Simulation summary

r²SCAN+rVV10 predicts that the band of the Si-Cl stretch of Cl bonded to Si (mixed with the motion of the slab's own bonds; one mode per cell) at the reacting site before the step Cl* + H* → HCl(g) (at two bonded surface atoms (Si-Cl and Ge-H)) on (110)-oriented silicon with hydrogen surface termination outside the reaction site (in-plane cell area of 1.3 nm²) has a ν̃_harm of 509 cm-1 and a harmonic freq. (deuterated, H → D) of 514 cm-1.
rev-vdW-DF2 predicts that the band of the umbrella of CH3 bonded to N (2 modes per cell) at the reacting site after the step O-H* + Mo(NtBu)2(NMe2)2 → O-Mo(NtBu)2(NMe2)* + HNMe2 on hydroxylated α-cristobalite SiO₂(101) (single silanols, 4.9 OH/nm²) (in-plane cell area of 1.6 nm²) (remark: such values missed their lab check in r2SCAN+rVV10; the product may have lower forms) has an intensity-weighted mean harmonic frequency of 1400 cm-1.
RPBE at r²SCAN's lattice gives N on O's site next to interstitial H in bixbyite In2O3 (Ia-3) (charge 0, C1 symmetry, local vibrational mode: the highest of 4, mainly a stretch of N-H) a ν_harm of 3260 cm-1.
r2SCAN predicts that interstitial N in 4H-SiC (4H polytype, charge +1, C1 but nearly Cs symmetry, local vibrational mode: the highest of 3, mainly a stretch of C-N) has a ν_harm of 1418 cm-1, a localised-mode wavenumber in the harmonic approximation for ¹⁵N rather than ¹⁴N on the defect's N site of 1395 cm-1 and a harmonic frequency with ¹³C replacing one ¹²C atom 1.32 Å from the defect's N of 1391 cm-1.
ωB97X-D3(BJ) predicts that gaseous AsHF⁻ (singlet, anion of: fluorohydridoarsenic) has a harmonic frequency 1 of 3 (lowest to highest) of 535 cm-1, a harmonic frequency 2 of 3 (lowest to highest) of 785 cm-1 and a harmonic frequency 3 of 3 (lowest to highest) of 2098 cm-1.
RPBE at r²SCAN's lattice predicts that the N–Ca complex (N_O–Ca_Hf) in monoclinic HfO₂ (charge 0, at a 3-fold site of O, C1 symmetry, local vibrational mode: the only one, mainly a stretch of O-N) (remark: its lab check passed, but had no case like this) has a ν_harm of 993 cm-1.
ωB97X-D3(BJ) predicts that gaseous SOCl2 (name: thionyl chloride) has a harmonic frequency 1 of 6 (lowest to highest) of 204 cm-1, a harmonic frequency 2 of 6 (lowest to highest) of 300 cm-1, a harmonic frequency 3 of 6 (lowest to highest) of 369 cm-1, a harmonic frequency 4 of 6 (lowest to highest) of 490 cm-1, a harmonic frequency 5 of 6 (lowest to highest) of 530 cm-1 and a harmonic frequency 6 of 6 (lowest to highest) of 1310 cm-1.
PBEsol at r²SCAN's lattice predicts that interstitial H next to interstitial H in wurtzite AlN (P63mc) (charge 0, C3v symmetry, local vibrational mode: the highest of 3, mainly a stretch of H-H) has a ν_harm of 4003 cm-1.
PBEsol at r²SCAN's lattice gives the P self-interstitial in GaP (charge +1, Cs symmetry, local vibrational mode: the 3rd highest of 6 found about its light atoms) (remark: further local modes may be missing) a vibrational wavenumber in the harmonic approximation using a cell with 64 sites and a single k point of 417 cm-1.
PBEsol predicts that the band of the rock of SiH3 bonded to N (mixed with the skeletal bend at Si bonded to four N; the higher in wavenumber of 2 such; one mode per cell) at the reacting site after the step N-H* + SiH3(NiPr2) → N-SiH3* + HNiPr2 on β-Si₃N₄(0001) with 6.0 NH₂/nm² and 6.0 NH/nm² (in-plane cell area of 1.5 nm²) (remark: such values missed their lab check in r2SCAN+rVV10; the product may have lower forms) has a ν̃_harm of 789 cm-1.
rev-vdW-DF2 gives the band of the bend of OH bonded to two Ga (mixed with the bend of OH bonded to Ga; the 5th highest in wavenumber of 6 such; 5 modes per cell) on (010) facet of beta-phase Ga₂O₃ hydroxylated to 5.8 terminal and 5.8 bridging OH sites per nm² (in-plane cell area of 1.4 nm²) (remark: such values missed their lab check in r2SCAN+rVV10) an intensity-weighted mean harmonic frequency of 868 cm-1.
PBEsol predicts that the band of the twist of CH2 bonded to C and S (mixed with the rock of CH3 bonded to C; the higher in wavenumber of 2 such; one mode per cell) at the reacting site after the step EtSH → SEt* + H* (EtSH dissociates at a bond to H) on bare Cu(111) (0.9 nm² cell) (remark: such values missed their lab check in r2SCAN+rVV10; the product may have lower forms) has a ν̃_harm of 1185 cm-1.
r2SCAN predicts that the H–F complex (Hᵢ–F_O) in ordered Hf₀.₅Zr₀.₅O₂ (#7) (polar orthorhombic phase, Hf and Zr in alternate (001) planes, charge -2, at a 3-fold site of O, C1 symmetry, local vibrational mode: the 3rd highest of 3) has a ν_harm of 857 cm-1 and a vibrational wavenumber in the harmonic approximation using a cell with 96 sites and a single k point of 863 cm-1.
rev-vdW-DF2 predicts that the band of the bend of OH bonded to two Al (the highest in wavenumber of 3 such; one mode per cell) at the reacting site after the step O-H* + SiMe3(NMe2) → O-SiMe3* + HNMe2 on hydroxylated alpha-Al₂O₃ (0001) carrying 15.3 × 10¹⁴ bridging OH/cm² (in-plane cell area of 1.4 nm²) (remark: such values missed their lab check in r2SCAN+rVV10; the product may have lower forms) has a ν̃_harm of 1073 cm-1.
ωB97X-D3(BJ) predicts that gaseous SnH3⁺ (singlet, cation of: tin trihydride) has a harmonic frequency 1 of 6 (lowest to highest) of 689 cm-1, a harmonic frequency 2 of 6 (lowest to highest) of 698 cm-1, a harmonic frequency 3 of 6 (lowest to highest) of 698 cm-1, a harmonic frequency 4 of 6 (lowest to highest) of 2067 cm-1, a harmonic frequency 5 of 6 (lowest to highest) of 2103 cm-1 and a harmonic frequency 6 of 6 (lowest to highest) of 2103 cm-1.
RPBE predicts that interstitial O in Ge (at the measured lattice, charge 0, C1 but nearly C2 symmetry, local vibrational mode: the highest of 2, an asymmetric Ge-O-Ge stretch) has a vibrational wavenumber in the harmonic approximation using a cell with 64 sites and a single k point of 775 cm-1.
r2SCAN gives the Sn–Li complex (Sn_Ga–Li_Ga) in GaN (charge 0, C1 symmetry, local vibrational mode: the 4th highest of 5, in a phonon gap) (remark: its lab check passed, but had no case like this) a ν_harm of 403 cm-1, a harmonic frequency with ⁶Li replacing ⁷Li at the defect's Li site of 411 cm-1 and a harmonic wavenumber after ¹⁴N → ¹⁵N isotope substitution at an N site 1.99 Å from the defect Li atom of 400 cm-1.
ωB97X-D3(BJ) predicts that gaseous Ti(SH)⁺ (triplet, cation of: (sulfanyl)titanium) has a harmonic frequency 1 of 3 (lowest to highest) of 458 cm-1, a harmonic frequency 2 of 3 (lowest to highest) of 490 cm-1 and a harmonic frequency 3 of 3 (lowest to highest) of 2705 cm-1.
r²SCAN+rVV10 gives a gain peak (mostly the C-H stretch of CH bonded to three C) in the infrared difference spectrum (after less before, reacting groups only, field normal to the surface, 20 cm-1 line width) of the step C-H* + MoO2Cl2 → C-MoO2Cl* + HCl on (111)-oriented diamond with hydrogen termination (one H per topmost C) (in-plane cell area of 0.9 nm²) (remark: the product may have lower forms) a ν̃_harm of 3002 cm-1.
HSE06 at r²SCAN's lattice gives interstitial H in InGaZnO₄ (#10) (Ga and Zn ordered in rows, charge +1, C1 but nearly Cs symmetry, local vibrational mode: the highest of 3, mainly a stretch of O-H) a ν_harm of 3735 cm-1.
ωB97X-D3(BJ) gives gaseous GeOF⁺ (singlet, cation of: fluorooxogermanium) a harmonic frequency 1 of 4 (lowest to highest) of 181 cm-1, a harmonic frequency 2 of 4 (lowest to highest) of 183 cm-1, a harmonic frequency 3 of 4 (lowest to highest) of 823 cm-1 and a harmonic frequency 4 of 4 (lowest to highest) of 1090 cm-1.